First-principles data

| formula | system | theory | remark | log10(reaction probability per collision from the gas) at 300 °C, site blocking by the layer ignored |
|---|---|---|---|---|
| reaction SiHCl3* → SiHCl2* + Cl* on Si-terminated tetragonal MoSi2(112) precovered with 4.0 PF3 per nm² | cell cross-section 1.24 nm^2 | harmonic transition-state theory on optB88-vdW//rev-vdW-DF2 | the same calculation in rev-vdW-DF2 missed its lab check on clean surfaces' barriers; the layer has a lower arrangement that the search missed; the search may have missed a lower arrangement of the layer; any barrier to entering the layer is left out; only an estimate, as no saddle converged | -5.1 |
| Al(CH3)2Cl(ads) → Al(CH3)2(ads) + Cl(ads) on Al-terminated RuAl(100) at an EtCp precoverage of 2.5 nm⁻² | cell cross-section 1.61 nm^2 | harmonic transition-state theory on optB88-vdW//rev-vdW-DF2 | the same calculation in rev-vdW-DF2 missed its lab check on clean surfaces' barriers; the saddle has no imaginary mode on a rigid slab; the layer rearranges into a higher form than its reference, and a lower one may exist; the search may have missed a lower arrangement of the layer; any barrier to entering the layer is left out; may be too fast, as any rise to the separated fragments isn't counted | -0.5 |
| transfer of one hydrogen atom from SiH3N(CH3)2* to the surface, leaving SiH2N(CH3)2*, on NiSi(111) (Ni/Si-terminated, 2.6 preadsorbed PF3/nm²) | cell cross-section 1.16 nm^2 | harmonic transition-state theory on rev-vdW-DF2 | this method missed its lab check on clean surfaces' barriers; the saddle has no imaginary mode on a rigid slab; the layer rearranges into a higher form than its reference, and a lower one may exist; may be too fast, as any rise to the separated fragments isn't counted | -0.4 |
| the reaction Sc(Me-amd)Cp2* → Sc(Me-amd)(Cp)* + (Cp)* on Al/Sc-terminated Al3Sc(111) precovered with 3.4 C2H5 per nm² | 2.03 nm² cell, Me-amd: N,N'-dimethylacetamidinate | harmonic transition-state theory on r²SCAN+rVV10//rev-vdW-DF2 | the same calculation in rev-vdW-DF2 missed its lab check on clean surfaces' barriers; any barrier to entering the layer is left out; may be too fast, as any rise to the separated fragments isn't counted | -10.8 |